DFT results

* β-Si3N4(0001) surface terminated with 6.0 NH2 and 6.0 NH per nm², band of the skeletal bend at CH bonded to two C and Hf (mixed with the skeletal bend at Hf bonded to five C and three N; bend of CH bonded to two C and Hf; the higher in wavenumber of 2 such; 2 modes per cell) at the reacting site after the step N-H* + HfCp(NMe2)3 → N-Hf(C5H5)(NMe2)2* + HNMe2, 1.5 nm² cell: DFT (PBEsol) (remark: not checked against measurements; the product may have lower forms; rough, from few k-points) infrared intensity (per cell, summed over both in-plane directions) 2.1 km/mol